DFT results

Compound; Symmetry; Case; Method; Lowest optical phonon at the zone centre (negative if imaginary) [cm⁻¹]
W4Nb3; I4/mmm; -; HSE06 hybrid DFT; 63.00
rhombohedral Mo2Si3C5; R3m, #160; ε_biax = +1% in the (0001) plane; r2SCAN meta-GGA; 78.54